With r²SCAN, we obtain for La3Rh4Si2 in C2/m a worst-axis resistivity scaling figure of merit ρ0 × λ of 42.3 ×10⁻¹⁶ Ω m².
Calculations on Ni3Pd3Sn2 in Pmmm with r²SCAN yield a worst-axis resistivity scaling figure of merit ρ0 × λ of 45.8 ×10⁻¹⁶ Ω m².